Compound & Space group & System & Theory & Remark & Result \\
\hline
MoWAs2I2 & #187 & - & SevenNet-0 (machine-learned potential) & doubtful: it includes the strain energy of another functional's geometry & E_form 0.14 eV/atom \\
Ni2SrAs2 & #139 & -1.2% (001) biaxial strain & PBE & - & out-of-plane strain normal to (001) 1.974 % \\
Al8FeLa2 & #123 & - & MACE-MPA-0 (machine-learned potential) & - & Hill-averaged shear modulus GH 59.08 GPa; polycrystalline Young's modulus (Hill) 139.8 GPa; C11 148.1 GPa; C12 35.40 GPa; C13 35.50 GPa; C33 153.1 GPa \\
Ce2AsO2 & #139 & - & PBE & - & net spin moment 0.17 Bohr magnetons per atom \\
CsCu2I3 & Cmcm & - & AM05 & - & direction-averaged hole mass mh (harmonic mean) 1.034 m₀ \\
ScBiSb2Te6 & #160 & - & r2SCAN+rVV10 & - & computed Eg 0.69 eV \\
trirutile WCr2O6 & - & - & r2SCAN & - & net spin moment 0.67 Bohr magnetons per atom \\
Nb2TaHfN4 & #187 & 40% unlike-species pairs, P-6m2 ordering & PBE & - & DOS within ~0.4 eV of EF 0.247 states/eV per atom \\
AuNaC2N2 & #148 & - & r2SCAN & - & a-axis length 6.477 Å; lattice parameter c 25.57 Å; density ρ 4.376 g/cc; mean NN distance 1.524 Å; shortest C–X distance (X in the first shell) 1.168 Å; d_max from C to its first coordination shell 1.168 Å \\
H2TaNbO6 & #146 & - & PBE & - & density ρ 6.706 g/cc; mean NN distance 1.561 Å; a-axis length 4.687 Å; lattice parameter c 14.52 Å; average of the 6 shortest interatomic distances from the H site 2.183 Å \\
HfGeSi4N8 & #160 & - & GFN1-xTB (tight binding) & - & direction-averaged hole mass mh (harmonic mean) 1.052 m₀ \\
PtNi5Al2 & R-3m & at 6 GPa & PBEsol & - & computed Eg 0.00 eV \\
Sn2CuAg & #58 & - & WC & - & lowest q = 0 optical phonon frequency ν_opt (minus sign if imaginary) 18.42 1/cm \\
Co4Sr3Si4 & #217 & - & PBE & - & largest atomic spin magnetic moment 0.000 μB \\
Ge2ZrTiO8 & #3 & +0.75% (001) biaxial strain & mBJ & - & computed Eg 3.66 eV \\
Hf2W2S3Te5 & #6 & at the lattice parameters of W2Mo2S3Te5 & PBE & - & computed Eg 0.00 eV \\